Calculated properties

r²SCAN gives BiCa<sub>2</sub>SbO<sub>6</sub> (R3) an average self-force constant of Ca of 133 N/m, an average self-force constant of Bi of 196 N/m, an average self-force constant of Sb of 527 N/m and an average self-force constant of O of 161 N/m.
r2SCAN with spin–orbit coupling predicts that BaAg2Hg2O4 (P4/nbm) has an intrinsic Seebeck coefficient along the a axis at 900 K of -603 μV K⁻¹ and a thermopower S (undoped, c direction, 900 K) of -494 μV K⁻¹.
HSE06 predicts that V<sub>2</sub>O<sub>3</sub> (P-1) has a high-frequency dielectric constant of 5.19, an index of refraction of 2.28, a double refraction of 0.216, an electronic zero-frequency reflectivity R(0) of 0.152 and an α<sub>el</sub> of 7.44 Å³ per formula unit.
HSE06 with spin–orbit coupling gives p-type carriers in MoBaON<sub>2</sub> (C222<sub>1</sub>) a maximum power factor per unit relaxation time (PF/τ) at 300 K of 17 ×10¹⁰ W/(m K² s), a maximum power factor per unit relaxation time (PF/τ) at 600 K of 26 ×10¹⁰ W/(m K² s) and a maximum power factor per unit relaxation time (PF/τ) at 900 K of 29 ×10¹⁰ W/(m K² s).
r²SCAN gives Ba3Ga3N5 (C2/c) a low-frequency dielectric constant of 24.1.
r²SCAN predicts that L21 GaCu<sub>2</sub>Sc has an unscreened plasma energy ħω_pl of 5.1 eV, a Fermi velocity v<sub>F</sub> (rms) of 0.66 ×10⁶ m/s, an Allen–Dynes logarithmically averaged phonon energy of 12 meV, a ħω̄_2 of 17 meV, a λ⟨ω²⟩ of 98 meV² and a λ-weighted median phonon energy of 11 meV.
r²SCAN predicts that beta-WLa<sub>2</sub>O<sub>6</sub> (P2<sub>1</sub>2<sub>1</sub>2<sub>1</sub>) has a vibrational Helmholtz energy A<sub>vib</sub> at 50 K of 60 meV atom⁻¹, a vibrational Helmholtz energy A<sub>vib</sub> at 100 K of 58 meV atom⁻¹, a vibrational Helmholtz energy A<sub>vib</sub> at 200 K of 46 meV atom⁻¹, a vibrational Helmholtz energy A<sub>vib</sub> at 298 K of 27 meV atom⁻¹, a vibrational Helmholtz energy A<sub>vib</sub> at 600 K of -71 meV atom⁻¹ and a vibrational Helmholtz energy A<sub>vib</sub> at 1000 K of -256 meV atom⁻¹.
r2SCAN+U and HSE06 gives Cr<sub>2</sub>FeSeS<sub>3</sub> (Cm) (remark: signs depend on the cell's orientation) a d<sub>11</sub> of 1.2 pC/N, a d<sub>12</sub> of 0.2 pC/N, a d<sub>13</sub> of -1.1 pC/N, a d<sub>15</sub> of -0.3 pC/N, a d<sub>24</sub> of -0.2 pC/N and a d<sub>26</sub> of -5.3 pC/N.
r²SCAN gives Pd<sub>3</sub>Ca<sub>2</sub>O<sub>8</sub> (C2/m) (at 300 K) a single-grain lattice thermal conductivity κ<sub>l</sub> (a axis, 100 nm grain) of 6.3 W m-1 K-1, a phonon thermal conductivity in the b direction inside one 100 nm grain of 12 W m-1 K-1 and a c-axis κ<sub>ph</sub> within one 100 nm crystallite of 12 W m-1 K-1.
r²SCAN gives BiCa<sub>2</sub>Na<sub>3</sub>O<sub>6</sub> (Fddd) (at 300 K) a 50% thermal conductivity accumulation frequency of 54 cm^-1 and a 90% thermal conductivity accumulation frequency of 167 cm^-1.
r2SCAN+U and HSE06 predicts that Ca2CrRuO6 (C2/m, No. 12) has a wavenumber ν̃ of the most intense IR line of 567 cm^-1, an integrated intensity of the strongest infrared absorption band of 2873 km/mol, a sum of infrared (IR) band intensities of 15011 km/mol and a highest polar LO phonon frequency of 794 cm^-1.
r²SCAN predicts that SnZn<sub>2</sub>GeAs<sub>4</sub> (I-4) has a single-crystal elastic constant C16 of -0.4 GPa.
HSE06 with spin–orbit coupling predicts that p-type carriers in InAuLi<sub>2</sub> (F-43m) has a S (600 K, doping 1e+18 cm⁻³) of 0 μV K⁻¹, a S (600 K, doping 1e+19 cm⁻³) of 0 μV K⁻¹, a S (600 K, doping 1e+20 cm⁻³) of 0 μV K⁻¹ and a S (600 K, doping 1e+21 cm⁻³) of -1 μV K⁻¹.
r2SCAN+U predicts that Cr2TiO5 (Cmcm) (at 600 K) has an ω at 50% κ<sub>ph</sub> accumulation (100 nm grains) of 129 cm^-1 and an ω at 90% κ<sub>ph</sub> accumulation (100 nm grains) of 333 cm^-1.
r2SCAN with spin–orbit coupling gives electrons as charge carriers in GaLi<sub>5</sub>S<sub>4</sub> (P2<sub>1</sub>/m) a highest power factor normalised by the relaxation time at 300 K with a Seebeck coefficient of magnitude no less than 100 microvolts per K of 3.7 ×10¹⁰ W/(m K² s) and a highest power factor normalised by the relaxation time at 600 K with a Seebeck coefficient of magnitude no less than 100 microvolts per K of 12 ×10¹⁰ W/(m K² s).
r²SCAN predicts that Ca4Ti3O10 (Pbca) has a √⟨u_a²⟩ of O at 298 K of 0.081 angstrom, a r.m.s. amplitude of vibration of oxygen parallel to the b axis at 298 K of 0.084 angstrom and a u<sub>rms</sub>,∥c(O, 298 K) of 0.080 angstrom.
r2SCAN with spin–orbit coupling predicts that electrons in Mg2ZnSeS2 (Cmc21) has a maximum power factor per unit relaxation time (PF/τ) at 300 K of 2.0 ×10¹⁰ W/(m K² s), a maximum power factor per unit relaxation time (PF/τ) at 600 K of 5.4 ×10¹⁰ W/(m K² s) and a maximum power factor per unit relaxation time (PF/τ) at 900 K of 9.8 ×10¹⁰ W/(m K² s).
r²SCAN predicts that CrMnAgS<sub>4</sub> (Imma) (at 600 K) (remark: metallic, and in good metals electrons carry most of the heat; the lattice part leaves out scattering by electrons, so may be too high) has a lattice thermal conductivity κ<sub>L</sub> in the a direction of 2.5 W m-1 K-1, a lattice thermal conductivity along [010] of 3.0 W m-1 K-1 and a lattice thermal conductivity along the c axis of 2.8 W m-1 K-1.
r2SCAN+rVV10 and r2SCAN gives ilmenite-type TlSbO3 (R-3) a wavenumber ν̃ of the most intense IR line of 496 cm^-1, an integrated intensity of the strongest infrared absorption band of 1069 km/mol, a sum of infrared (IR) band intensities of 3259 km/mol and a highest polar LO phonon frequency of 663 cm^-1.
r²SCAN predicts that orthorhombic InAgS<sub>2</sub> has a wavenumber ν̃ of the most intense IR line of 277 cm^-1, an integrated intensity of the strongest infrared absorption band of 188 km/mol, a sum of infrared (IR) band intensities of 1033 km/mol and a highest polar LO phonon frequency of 343 cm^-1.
r²SCAN gives Fe<sub>4</sub>YGe<sub>2</sub> (P4<sub>2</sub>/mnm) (remark: without LO-TO splitting) a maximum zone-center phonon frequency (no LO-TO splitting) of 302 cm^-1.
r2SCAN+U gives SrFe<sub>2</sub>P<sub>4</sub>O<sub>14</sub> (P-1) an rms atomic displacement of strontium per Cartesian direction at 298 K of 0.121 angstrom, an rms atomic displacement of iron per Cartesian direction at 298 K of 0.073 angstrom, an rms atomic displacement of phosphorus per Cartesian direction at 298 K of 0.072 angstrom and an rms atomic displacement of oxygen per Cartesian direction at 298 K of 0.097 angstrom.
r2SCAN+U gives gamma-WFe<sub>2</sub>O<sub>6</sub> a nearest-neighbour W–O distance of 1.88 angstrom and a nearest-neighbour Fe–O distance of 1.94 angstrom.
r2SCAN with spin–orbit coupling gives electrons as charge carriers in HgAg<sub>2</sub>GeTe<sub>3</sub>Se (Cm) (remark: The undoped crystal's own electrons and holes change the coefficient by 10 μV/K or more up to 10¹⁸ per cm³ at 300 K, up to 10¹⁹ at 600 K and up to 10¹⁹ at 900 K, and the second set's often at heavier doping and lower temperature too. Those values hang on the gap, and on giving electrons and holes the same relaxation time. r2SCAN usually makes a gap too narrow. HSE06 gives these bands a gap of 0.38 eV) a S (600 K, doping 1e+18 cm⁻³) of -108 μV K⁻¹, a S (600 K, doping 1e+19 cm⁻³) of -180 μV K⁻¹ and a S (600 K, doping 1e+20 cm⁻³) of -122 μV K⁻¹.
r2SCAN+rVV10 gives CuC<sub>2</sub>O<sub>2</sub>N<sub>2</sub>H<sub>10</sub>Cl<sub>2</sub> (P-1) a √⟨u_a²⟩ of Cu at 298 K of 0.143 angstrom, a r.m.s. amplitude of vibration of copper parallel to the b axis at 298 K of 0.131 angstrom, a u<sub>rms</sub>,∥c(Cu, 298 K) of 0.131 angstrom, a √⟨u_a²⟩ of C at 298 K of 0.158 angstrom, a r.m.s. amplitude of vibration of carbon parallel to the b axis at 298 K of 0.164 angstrom and a u<sub>rms</sub>,∥c(C, 298 K) of 0.129 angstrom.
r²SCAN predicts that LiEu<sub>2</sub>CN<sub>2</sub>Br<sub>3</sub> (Fd-3m) has an rms atomic displacement of lithium per Cartesian direction at 298 K of 0.190 angstrom, an rms atomic displacement of europium per Cartesian direction at 298 K of 0.121 angstrom, an rms atomic displacement of carbon per Cartesian direction at 298 K of 0.106 angstrom, an rms atomic displacement of nitrogen per Cartesian direction at 298 K of 0.120 angstrom and an rms atomic displacement of bromine per Cartesian direction at 298 K of 0.140 angstrom.
r²SCAN gives ZrMnSr<sub>2</sub>S<sub>5</sub> (Cmc2<sub>1</sub>) an enthalpy of formation of -1.94 eV per atom.
r²SCAN predicts that IrSrTeO<sub>6</sub> (P312) has an enthalpy of formation of -1.60 eV per atom.
r²SCAN gives NdCuSb2 (P4/nmm) a ħω_p,a of 6.0 eV and a ħω_p,c of 1.8 eV.
r²SCAN predicts that CaO<sub>2</sub> (I4/mmm) (remark: has imaginary modes; without LO-TO splitting) has a maximum zone-center phonon frequency (no LO-TO splitting) of 922 cm^-1.
r²SCAN gives Ca<sub>2</sub>Si<sub>5</sub>N<sub>8</sub> (Cc) a n (E ∥ b) of 2.000, a n for E ∥ (θ = 18° from z, φ = 0° from x) of 2.018 and a n for E ∥ (θ = 72° from z, φ = 180° from x) of 2.024.
r²SCAN predicts that YAgCr2O8 (I-4m2) has a maximum phonon frequency of 992 cm^-1, a frequency of the uppermost LO branch as q → 0 of 980 cm^-1, a DOS-weighted average phonon frequency ω<sub>av</sub> of 377 cm^-1, a Debye temperature from the mean phonon frequency of 723 K, a largest gap in the phonon spectrum of 378 cm^-1 and a zero-point vibrational energy of 70.1 meV atom⁻¹.